DFT results

## CN₇Nb₃Ti₅ (Cm, #8)
DFT (r2SCAN) results
average DOS within approximately ±0.4 eV of the Fermi level: 0.402 states/eV per atom